Simulation summary

formula	space group	case	functional	result	measured
LaYSc2O6	P4/mmm, tetragonal	-	DFT (PBE)	calculated smallest direct gap 2.522 eV	-
Ba2TiSnO6	P4/mmm, tetragonal	uniaxially strained by +1.2% along [001]	HSEsol	calculated smallest direct gap 3.328 eV	-
α-quartz GeO2	-	-	r2SCAN meta-GGA	calculated band gap 4.22 eV	band gap 6.6 eV (hexagonal, quartz type)
Y2TaNbO8	C2, monoclinic	uniaxially strained by +0.75% along [001]	HSE06 hybrid DFT	calculated smallest direct gap 5.494 eV	-